DFT-r2SCAN gives an O atom (bonded to 1 Ga and 2 Zn; 2.92 Å from the defect) at an O vacancy holding one H (charge -1; as H on metal; the missing O was bonded to 3 Ga; nearest metals Ga at 1.2 Å, Ga at 1.8 Å, Ga at 2.8 Å, Ga at 2.9 Å and Zn at 3.5 Å) in non-crystalline Ga-Zn oxide of metal composition Ga:Zn = 2:1 (remark: not checked against measurements; a learned potential made the glass; metals trap two of the electrons; without the cell's charged background, about 0.2 eV higher per unit of positive charge; with the core hole its sign may differ) an initial-state oxygen 1s core-electron binding energy minus its mean value in the film without defects of -0.64 eV and a defect-induced initial-state shift in the O 1s binding energy of the same atom of -0.15 eV. rev-vdW-DF2 gives the reaction Hf(CH3O)* + H* → Hf* + CH3OH* on Hf/N-terminated HfN(100) (remark: this method missed its lab check; the saddle is only one stage's, and another may be higher; DFT didn't follow the whole path) an E_act vs. separately adsorbed reactants of 2.58 eV. RPBE//rev-vdW-DF2 predicts that cleavage of hydrogen from surface-bound CHNH2, with CNH2 and H both staying adsorbed, on NiAl(100) terminated by aluminum (remark: not checked against measurements) has a surface reaction energy ΔE, each adsorbate in its own cell of 0.71 eV. collision-limit rate theory on r2SCAN-D4//ωB97X-D3(BJ) gives the gas-phase ligand-exchange reaction Co(CH2CHCH2)(CO)3 + AlI3 → CoI(CO)3 + Al(CH2CHCH2)I2 (remark: not checked against measurements; no saddle was found, and the real rate may be far lower; needs a change of spin, so may be far slower; another path, which needs no crossing of spins, may set the rate) a log₁₀ k_∞ at 100 °C (upper limit, triplet PES, k_∞ in cm³ molec⁻¹ s⁻¹) of -19.5, a log₁₀ k_∞ at 200 °C (upper limit, triplet PES, k_∞ in cm³ molec⁻¹ s⁻¹) of -16.8, a log₁₀ k_∞ at 300 °C (upper limit, triplet PES, k_∞ in cm³ molec⁻¹ s⁻¹) of -15.0 and a log₁₀ k_∞ at 400 °C (upper limit, triplet PES, k_∞ in cm³ molec⁻¹ s⁻¹) of -13.8. DFT-HSE06 predicts that chlorine substituting for oxygen adjacent to carbon substituting for oxygen in m-zirconium(IV) oxide (charge 0, spin 1/2, on the O site with 4 Zr at a mean 2.21 Å and the O site with 3 Zr at a mean 2.09 Å, about C1 symmetry, nucleus: O with 4 Zr at 2.14 to 2.36 Å, 2.76 Å from the atom with the most spin) (remark: this charge is never the stable one) has an oxygen-17 hyperfine interaction tensor eigenvalue closest to zero of -2.29 MHz, a ¹⁷O principal hyperfine coupling constant (middle by magnitude) of -2.54 MHz, a ¹⁷O A-tensor eigenvalue of largest magnitude of -10.1 MHz and an A_iso^core(¹⁷O) of 1.92 MHz. r2SCAN+rVV10//rev-vdW-DF2 predicts that the reaction H2O* → OH* + H* on Mo(321) precovered with 7.2 Cl per nm² (1.11 nm² cell) (remark: not checked against measurements) has a surface reaction energy ΔE, each adsorbate in its own cell of -1.43 eV. LC-ωPBE-D3(BJ)/SMD//B3LYP-D4 gives the aqueous cleavage of the Si-O bond of Si(OSiH3)(OH)2-OSiH3 (a cluster model of SiO2) by OH⁻ (1 further explicit water, etchant at 1 mol/L, associative path) (remark: this method missed its lab check; with so few waters the separated reactants lie too high, so the etchant seems too reactive) a Gibbs energy change ΔG for forming the prereaction complex from the separated reactants at 25 °C of -26.7 kJ/mol, a ΔG at 25 °C from the separated reactants to the first transition state (Si–O bond formation with hydrogen transfer) of 27.3 kJ/mol, a Gibbs free energy change for forming the intermediate adduct from the separated reactants at 25 °C of -23.1 kJ/mol, a free energy of the second transition state (Si–O bond breaking) relative to the isolated reactants at 25 °C of 6.7 kJ/mol and a ΔG of the product complex vs. separated reactants (25 °C) of -28.4 kJ/mol. HSE06-D3(BJ)//r2SCAN+rVV10 predicts that the ligand transfer F* + GeCl4 → Cl* + GeFCl3, which hands Cl to a top Ga atom (originally bonded to 5 F) on (01-12) GaF3 at the fivefold site (2.01 nm² supercell) (remark: not checked against measurements; the ligand ends on another atom) has a ΔE (separated reactants → separated products) of -0.14 eV and a desorption energy (E_des) of the gas-phase product of 0.46 eV. DFT-r2SCAN predicts that germanium(II) telluride in R3m (polar rhombohedral structure, in biaxial tension in (0001), equal strains in the plane, free along its normal) (remark: on a k-mesh that may miss the band edges) has a calculated band-gap energy under 0% equibiaxial strain of 0.59 eV, a calculated band-gap energy under 0.8% equibiaxial strain of 0.65 eV and a calculated band-gap energy under 2% equibiaxial strain of 0.74 eV. harmonic transition-state theory on RPBE//rev-vdW-DF2 gives the reaction Ta(CH3)3Cl2* → Ta(CH3)2Cl2* + CH3* on Al-terminated Al3Ta(110) whose surface already holds 7.2 CH3 per nm² (supercell area of 1.4 nm²) (remark: the layer has a lower arrangement that the search missed; the barrier may be too high, as the path starts above the reactants' lowest state; the layer rearranges into a higher form than its reference, and a lower one may exist; a lower path may have been missed; only an estimate, as no saddle converged; may be too fast, as any rise to the separated fragments isn't counted; DFT didn't follow the whole path; the reactant is unbound in this method, so this means little) a log10(k_1/s⁻¹), forward step, T = 200 °C of -5.7, a log10(k_1/s⁻¹), forward step, T = 300 °C of -2.5 and a log10(k_1/s⁻¹), forward step, T = 400 °C of -0.2. DFT-r2SCAN predicts that boron monoarsenide in F-43m (under [221] uniaxial tensile stress) has a dilatation at 15% applied strain in tension of 12.3 %, a dilatation at 17.5% applied strain in tension of 14.6 % and a dilatation at 20% applied strain in tension of 16.9 %. HSE06 on r2SCAN geometries gives Nb substituting for Si at the interstitial-type Frank partial in elemental silicon in Fd-3m (Burgers vector 1/3⟨111⟩, line along ⟨110⟩, fault plane (111), core structure: 5/7 ring, with every atom fourfold, one defect per 15.4 Å of line) (remark: not checked against measurements) a most stable charge state at the dislocation core with the Fermi level at mid-gap of 0.00 e, an equilibrium charge state q in the bulk for E_F = E_VBM + E_g/2 of 0.00 e, a Fermi level above the bulk VBM at which the defect in the bulk changes between charge states +1 and 0 of 0.40 eV and a Fermi level above the bulk VBM at which the defect in the bulk changes between charge states 0 and -1 of 0.66 eV. DFT-r2SCAN predicts that an O atom (bonded to 3 In and 1 Zn; 3.17 Å from the defect) at interstitial H (charge -1; as a hydroxyl; nearest metals In at 2.3 Å, Zn at 2.4 Å, In at 2.5 Å, In at 2.7 Å and In at 2.9 Å) in amorphous 10:1:1 indium-gallium-zinc oxide (remark: not checked against measurements; a learned potential made the glass; it may ionize in a larger cell; metals trap two of the electrons, and in HSE06 such forms are almost never as stable as charge +1; includes a lasting rearrangement of the glass; without the cell's charged background, about 0.2 eV higher per unit of positive charge; with the core hole its sign may differ) has an initial-state oxygen 1s core-electron binding energy minus its mean value in the film without defects of 0.24 eV and a defect-induced initial-state shift in the O 1s binding energy of the same atom of -0.26 eV. optB88-vdW//rev-vdW-DF2 predicts that the reaction AlH3(N(CH3)3)* → AlH2(N(CH3)3)* + H* on Ir(111) precovered with 1.9 hfac per nm² (1.61 nm² cell, hfac: hexafluoroacetylacetonate) (remark: the same calculation in rev-vdW-DF2 missed its lab check on clean surfaces' barriers) has an apparent activation energy relative to the gas-phase reactant of -4.68 eV. DFT-PBEsol predicts that the band of the scissor of NH2 bonded to Si (one mode per cell) at the reacting site before the step N-HfCl2(NH2)* + NH3 → N-HfCl(NH2)2* + HCl (earlier: HfCl4 binds at N-H and loses Cl as HCl, then NH3 replaces the grafted group's Cl with NH2, releasing HCl) on (0001)-oriented β-Si3N4 with 6.0 NH2 and 6.0 NH surface species per nm² (1.5 nm² surface cell) (remark: not checked against measurements) has an I_IR per cell (E ⊥ surface) of 20 km/mol. r2SCAN+rVV10 gives the reaction WF6 → WF5* + F* (dissociative adsorption) on bare amorphous InGaZnO4 (1.16 nm² cell) (remark: one patch of a glass that a learned potential made; other bonds change too) a change in outward electric dipole moment per cell on forming the activated complex from the unreacted surface of -0.08 e Å. ωB97X-D3(BJ) predicts that the exit-channel complex of the protolysis PtF6(g) + HCl(g) → PtClF5(g) + HF(g) (triplet electronic state) has an α minus β electron population on the first reactant's atoms of 1.22. r2SCAN+rVV10 predicts that an Ir atom (in C10H14IrO4; bonded to 4 O, and to 2 O of the surface) of the adsorbed product of the step O-H* + Ir(acac)3 → O-Ir(acac)2* + Hacac on hydroxylated monoclinic HfO2(-111), with 2.3 terminal OH and 2.3 bridging OH per nm² (coverage 0.76 per nm²) (remark: the product may have lower forms) has an Ir-O bond length (min) of 1.99 Å, a longest Ir–O bond of 2.04 Å, a minimum Ir–O bond distance to the substrate of 2.00 Å, a max. Ir-O bond length (adsorbate-substrate) of 2.09 Å and a vertical offset Δz from the highest non-H atom of the pre-adsorption surface of 1.0 Å. B3LYP-D4/C-PCM gives the aqueous Al(NH2)2(NH3)-NHAl(NH2)2(NH3) + HCl reaction (Al–N cleavage, AlN cluster model) (with 3 extra waters treated explicitly, 1 mol L⁻¹ preassembled etchant, direct pathway involving no adduct) (remark: this method missed its lab check; the metal has fewer neighbors than in many solids, so may react far more easily than its film; the metal may hold too few waters; ωB97M-V's barriers on metals are below measured ones; forms with a further bridge, which can be much lower, were left out) a ΔG(lower → upper point) at T = 25 °C using the barrier-determining pair from ωB97M-V of 111.5 kJ/mol. HSE06 on r2SCAN geometries gives an In atom (bonded to 6 O at 2.05 to 2.28 Å) in amorphous In-Zn oxide (In:Zn = 2:1) (defect-free, quenched sample 6) (remark: such values missed their lab check, which had only other elements; a learned potential made the glass) an indium-115 quadrupolar coupling C_Q of -257 MHz. r2SCAN+rVV10 predicts that the reaction Si-OH + HBr → Si-Br + H2O of one molecule with one Si-OH bond in Si36O75H6 model of amorphous SiO2 with a 1:6 OH-to-Si ratio (at one 1.61 Å bond picked as typical, with the attacked Si bonded to 4 O, and the leaving O to 1 H and 1 Si at an angle of 120° to the bond, before the molecule comes) (remark: the glass is a bond-switching model) has a net atomic charge on the attacked Si (Bader) of 3.26 e and an atoms-in-molecules (AIM) net charge of the leaving oxygen of -1.46 e. DFT-HSE06 gives nitrogen substituting for oxygen adjacent to hafnium substituting for silicon in alpha-quartz silicon(IV) oxide in P3_221 (charge +1, spin 1, about C1 symmetry, nucleus: Si with 3 O at 1.59 to 1.60 Å and 1 N at 1.81 Å, 1.81 Å from the atom with the most spin) (remark: the isotropic part lacks core polarization) a smallest-magnitude principal value of the ²⁹Si hyperfine tensor of 27.0 MHz, a ²⁹Si A-tensor principal component of second-largest magnitude of 29.4 MHz and a largest-magnitude principal component of A(²⁹Si) of 29.9 MHz. B3LYP-D4/C-PCM predicts that the second transition state in the aqueous cleavage of the Si-O bond of Si(OH)3-OCH3 (a cluster model of deposited SiO2) by water (helped by H3PO4) (3 further explicit waters, etchant at 1 mol/L, associative path; at this point: Si-O breaks and H transfer) has a r(Si–O_leaving) of 1.937 Å and an imaginary-mode frequency ν_i (magnitude) of 540 cm-1. DFT-HSE06 predicts that H_i near the HfO2/InAs(001) interface with In termination (4.7 Å into the amorphous HfO2 from interface 2, the lower cation-terminated (001) face of InAs against HfO2, bonded to 1 O at charge +1, bonded to 2 Hf at charge -1) (remark: one site in one model) has a net spin polarization N↑ − N↓ in charge state -1 of 0.00 μB, a d(H–Hf), shortest bond of the H atom, q = -1 of 1.944 Å and an IAO partial charge on H (charge state -1) of -0.28 e.